DFT results

compound & symmetry & functional & depth of the other spin channel's band edge below the valence band maximum [eV] & opposite-spin conduction band edge above the CBM [eV] \\
\hline
Mn1 O11 P4 & P2₁/c, no. 14 & r2SCAN+U & 1.77 & 0.16 \\
Ba5 Fe4 La2 O15 Sr1 & Cc, no. 9 & r2SCAN+U & 0.04 & 0.12 \\
Ac3 K4 Pu1 Te8 & R-3m, no. 166 & r2SCAN+rVV10 & 0.39 & 0.90 \\
CsRb2MoF6 & P21/c & r2SCAN+U & 3.07 & 0.15 \\